We ran r2SCAN+rVV10 on LaAgSnSe3 (Cmcm) and found that its m*$_h$,a is 0.51 m_0, its b-axis hole effective mass is 0.74 m_0 and its effective mass of holes in the c direction is 2.6 m_0.
We ran r2SCAN+rVV10 on C13H10BrN3 (P21) and found that its m*$_h$,a is 1.5 m_0 and its b-axis hole effective mass is 9.9 m_0.
When Sr$_7$H$_{12}$Br$_2$ (#174) is calculated with r²SCAN, the hole effective mass in the ab plane is 12 m_0 and the effective mass of holes in the c direction is 1.4 m_0.
We ran r2SCAN+rVV10 on NbOCl$_3$ (#113) and found that its hole effective mass in the ab plane is 8.0 m_0 and its effective mass of holes in the c direction is 6.5 m_0.
When SrCuCmSe3 (Cmcm) is calculated with r2SCAN+rVV10, the m*$_h$,a is 0.89 m_0, the effective mass of holes in the c direction is 1.1 m_0 and the b-axis hole effective mass is 1.9 m_0.
When BaIn$_2$Sb$_4$ (#62) is calculated with r2SCAN+rVV10, the m*$_h$,a is 0.25 m_0, the b-axis hole effective mass is 0.29 m_0 and the effective mass of holes in the c direction is 0.46 m_0.
When Sc(OH)Br$_2$·5H$_2$O (#2) is calculated with r2SCAN+rVV10, the effective hole mass 7° away from the [01$\bar{1}$] direction is 5.7 m_0 and the hole effective mass at 12 degrees from the crystallographic a direction is 19 m_0.
We ran r²SCAN on CsAcO$_2$ (#166) and found that its hole effective mass in the ab plane is 0.99 m_0 and its effective mass of holes in the c direction is 1.4 m_0.